Simulation summary

PBE run on cubic Ge5C3 (No. 215) finished: K0 = 117 GPa
PBE+D3(BJ) run on In8Se5S3 (Cm), sheet, 1 layer finished: E_f = -0.47 eV atom⁻¹
PET-MAD-S 1.6 (machine-learned potential) run on TiMo2RuN2 (Imm2) finished: softest optical mode frequency at q = 0 (negative if unstable) = -46.63 cm^-1
rSCAN run on orthorhombic W3Ge2Si4 (No. 42) finished: D(E) averaged from about 0.4 eV below to about 0.4 eV above EF = 0.137 states/eV per atom